First-principles data

* an antiparallel bilayer of PtS2 on GaS in AbbA CbA stacking, sites lettered from the bottom, anions in capitals, strained to a common lattice: rev-vdW-DF2 (remark: not checked against measurements) valence-band maximum (VBM) vs. vacuum above the slab -6.209 eV, conduction-band minimum (CBM) measured from the upper-surface vacuum level -4.806 eV
* 5-layer stack of WSe2 in AbA BcB CbC BcB CaC stacking, site letters run upward through the stack, cations lowercase and anions uppercase: optB86b-vdW (remark: not checked against measurements) valence-band maximum (VBM) vs. vacuum above the slab -5.103 eV, conduction-band minimum (CBM) measured from the upper-surface vacuum level -4.040 eV
* 1L-InSe on polar 1L-Al2Te3 (α-In2Se3 type), (1×1)/(1×1) heterostructure, polar layer lattice-matched by strain and polarized away from the InSe on its six-coordinate side: r2SCAN+rVV10 (remark: not checked against measurements) valence band edge position EV relative to E_vac above the slab (at 0.26 of the path from Γ to M) -5.716 eV, fraction of the VBM probability density in layer 1 from the bottom 100 %, fraction of the VBM probability density in layer 2 from the bottom 0.00 %, conduction band edge at M with respect to the vacuum level above the slab -4.669 eV, proportion of the conduction-band-edge state localised in layer 1 from the bottom 96 %, proportion of the conduction-band-edge state localised in layer 2 from the bottom 4 %
* a 5-layer stack of BN in Ab Ba Ac Ca Ac stacking, sites lettered from the bottom, anions in capitals: HSE06 on r2SCAN+rVV10 geometries (remark: not checked against measurements) vacuum-aligned VBM (upper-side vacuum as zero, at 0.95 of the Γ-to-K path) -6.507 eV, fraction of the VBM probability density in layer 1 from the bottom 61 %, fraction of the VBM probability density in layer 2 from the bottom 38 %, fraction of the VBM probability density in layer 3 from the bottom 1 %, fraction of the VBM probability density in layer 4 from the bottom 0.00 %, fraction of the VBM probability density in layer 5 from the bottom 0.00 %
* an antiparallel bilayer of PtS2 on H-MoTe2 in AbA BaC stacking, sites lettered from the bottom, anions in capitals, strained to a common lattice: r2SCAN+rVV10 (remark: not checked against measurements) VB edge position at K relative to E_vac on the upper side -5.346 eV, fraction of the VBM probability density in layer 1 from the bottom 99 %, fraction of the VBM probability density in layer 2 from the bottom 1 %, E_CBM at wave vector 0.70 × ΓK w.r.t. the vacuum above the top surface -4.676 eV, proportion of the conduction-band-edge state localised in layer 1 from the bottom 7 %, proportion of the conduction-band-edge state localised in layer 2 from the bottom 93 %
* 5-monolayer-thick MoS2 film stacked AbA/BcB/AbA/BcB/AbA, site letters run upward through the stack, cations lowercase and anions uppercase: optB86b-vdW (remark: not checked against measurements) valence-band maximum (VBM) vs. vacuum above the slab -5.463 eV, conduction-band minimum (CBM) measured from the upper-surface vacuum level -4.483 eV
* monolayer MoSe2 capped with two WSe2 layers in an overall AbA CaC AcA registry (lowest layer first), sites labeled bottom to top, uppercase for anions and lowercase for cations, strained to the same lattice parameter: HSE06 on r2SCAN+rVV10 geometries (remark: not checked against measurements) absolute Γ-point VBM position (referenced to the vacuum above) -5.315 eV, fraction of the VBM probability density in layer 1 from the bottom 15 %, fraction of the VBM probability density in layer 2 from the bottom 61 %, fraction of the VBM probability density in layer 3 from the bottom 24 %, K-valley conduction band edge Ec relative to the vacuum level on the upper side -3.740 eV, proportion of the conduction-band-edge state localised in layer 1 from the bottom 100 %
* monolayer SnSe2 on a polar monolayer of α-In2Se3-type In2S3, 1×1 on 1×1 cells, the polar layer strained to fit, the polar layer's dipole away from SnSe2, which lies on its sixfold side: r2SCAN+rVV10 (remark: not checked against measurements) valence band edge position EV relative to E_vac above the slab (at 0.25 of the path from Γ to M) -6.345 eV, fraction of the VBM probability density in layer 1 from the bottom 0.00 %, fraction of the VBM probability density in layer 2 from the bottom 100 %, CBM at Γ vs. vacuum (top surface) -5.621 eV, proportion of the conduction-band-edge state localised in layer 1 from the bottom 96 %, proportion of the conduction-band-edge state localised in layer 2 from the bottom 4 %